Calculated properties

r2SCAN+D3(BJ) gives monoclinic ordered Hf0.75Zr0.25S1.25Se0.75 (No. 6) a unit cell dimension a of 8.707 Å, a cell length b of 3.678 Å and a c-axis length of 8.809 Å.
RPBE gives monoclinic Al4Ni3 (No. 12) a density of states N(E) averaged over approximately EF ± 0.2 eV of 0.260 states/eV per atom.
r2SCAN+rVV10 predicts that the point defect V(Sb)[0] (site 2 of 2) in rhombohedral GeSb2S4 (No. 160) (28-site supercell) has a computed maximum bandgap in the neighbourhood of the Fermi energy of 0.257 eV and a computed HOMO-LUMO energy gap ΔEHL of 0.000 eV.
HSE06@PBE predicts that GeHf2O6 (C222) has a computed band-gap energy of 6.1 eV.
optB88-vdW predicts that the (11-20) surface of Ga2AlAs2Sb (P3m1) (4.2 Å film) has a computed smallest valence-to-conduction band gap at the same k-point of 1.645 eV.
DFT-LDA gives the (111) face of CaF2-type nickel disilicide (film thickness 6.3 Å) (remark: doubtful: it includes the strain energy of another functional's geometry) a γ_surf of 1.3 J/m².
DFT (PBE) gives the (010) face of monoclinic TiGeSi (No. 15) (film thickness 12.5 Å) a density of states N(E) averaged over approximately EF ± 0.2 eV of 0.506 states/eV per atom.
DFT (PBE) predicts that the (11-20) face of rhombohedral ordered In0.5Ga0.5As (No. 160) (film thickness 8.4 Å) has an ionization potential (IP) of 4.9 eV.
DFT (PBE) predicts that the point defect Pb(Al) (next to 1 As and 3 P) in orthorhombic ordered AlP0.75As0.25 (No. 38) (1/16 substitution) has a unit cell dimension a of 3.970 Å, a cell length b of 7.920 Å, a c-axis length of 11.22 Å, an average nearest-neighbor distance at the 4-coordinate dopant site of 2.714 Å and a change in average atomic volume of 2.597 %.
DFT (PBE) gives the (0001) surface of ilmenite-type LiTaO3 (R-3) (19.3 Å film) an E_vac − E_CBM of 2.2 eV.
PET-OMAD-S+D3(BJ) (machine-learned potential) predicts that monoclinic sodium tetrachlorobismuthate (NaBiCl4) (No. 12) has an arithmetic mean of the Voigt and Reuss shear moduli of 8.88 GPa, a polycrystalline Young's modulus (Hill) of 22.62 GPa and a Poisson's ratio νH in the Hill approximation of 0.274.
r2SCAN meta-GGA gives a neutral O vacancy (2-fold site) in BaAl2B2O7 (R32) (48-atom cell, from the pure elements) a defect formation enthalpy ΔHf of 5.9 eV.
MEAM (force field) predicts that monoclinic Ni6Pt (No. 12) (remark: without LO-TO splitting) has a highest optical phonon frequency at Γ of 270 1/cm.
DFT-LDA predicts that monoclinic RuZrSr2O6 (No. 12) (remark: doubtful) has an atomic volume of 12 Å³ per atom.
PBE+D3 predicts that the point defect In(Si) in tetragonal ordered Ge0.5Si0.5O2 (No. 82) (+2.25% (001) epitaxial strain, dopant fraction 1/4) has a total spin moment ms of the cell of 1 μ_B and a largest single-site spin moment (m_max) of 0.107 μ_B.
DFT (PBE) predicts that a neutral Si vacancy (site 3 of 9) in SnSi9 (Cm) (30-atom cell) has a computed HOMO-LUMO energy gap ΔEHL of 0.000 eV.